First-principles data

PBEsol gives ordered Zr0.5Ti0.5V2N (space group No. 74) a volume of 12.1 Å³ per atom.
GW (G0W0 from r²SCAN) gives a neutral Pt vacancy (V_Pt) (next to 6 Se) in ordered SnPtS0.5Se3.5 (space group No. 1) (simulation box of 36 atoms) a calculated widest gap near the Fermi level of 1.028 eV and a calculated gap between filled and empty levels of 1.028 eV.
r2SCAN gives ordered Sr0.5Ca0.5O2 (010) (space group No. 12) (4.7 Å thick) an electron affinity of 0.88 eV.
r²SCAN+rVV10 gives Pd at the Ni position (Pd_Ni) (site 3 of 3) in Pt6Ni5P (space group No. 71) (20% Pd-doped) a density of states within about 0.4 eV of the Fermi level of 0.893 states/eV per atom, a spin polarisation near the Fermi level of -53.21 %, a net spin moment of the cell of 4.995 μB and a largest spin moment on one atom of 1.036 μB.
HSEsol predicts that ordered CoPTe0.75Se0.25 (space group No. 7) has a volume of 15.7 Å³ per atom.
rev-vdW-DF2 predicts that SrPd2ZnAl (100) (space group No. 119) (4.2 Å thick) has a work function of 3.59 eV.
SOGGA gives RaMgSbH (space group No. 156) a hole mass (harmonic mean over directions) of 0.510 m_e.
PBEsol predicts that a neutral Mg vacancy in MgB2S4 (space group I4/m) (56-atom cell, from the pure elements) has a defect formation energy of 4.16 eV.
PBEsol gives Mn5Co (100) (space group No. 65) (5.2 Å thick) (remark: doubtful) a mean distance to the nearest neighbour of 2.385 Å, a distance between the film's outermost nuclei of 3.637 Å and a shortest distance between two atoms of 2.362 Å.
HSE06 predicts that Ni at the Cu position (Ni_Cu) in AuCu2InSn4 (space group No. 164) (1/8 substitution) has a substitution energy of -0.58 eV.
HSE06 gives a neutral Ge vacancy (V_Ge) (site 3 of 4) in ordered Sn0.2Ge0.8 (space group No. 12) (simulation box of 30 atoms) a density of states within about 0.4 eV of the Fermi level of 0.191 states/eV per atom.
HISS predicts that Au at the Ru position (Au_Ru) in WRu12 (space group No. 204) (1/24 substitution) has a density of states within about 0.4 eV of the Fermi level of 0.758 states/eV per atom.
PBEsol gives Zn at the Al position (Zn_Al) (site 4 of 4) in ordered Ga0.5Al0.5P0.875As0.125 (space group No. 160) (1/12 substitution) a calculated widest gap near the Fermi level of 1.109 eV and a calculated gap between filled and empty levels of 0.000 eV.
WC gives Au at the Ca position (Au_Ca) in CaO (1/16 substitution) a net spin moment of the cell of 1 μB and a largest spin moment on one atom of 0.403 μB.
vdW-DF-C09 predicts that LaY2B6 (space group R-3m) has an energy of formation of -0.55 eV per atom.
r2SCAN gives In at the Al position (In_Al) in C38-type MnAlGe (1/8 substitution) a lattice constant a of 3.894 Å, a lattice constant c of 6.018 Å, a mean distance from the doped site to its 9 nearest neighbours of 2.765 Å and a change in volume per atom of 2.559 %.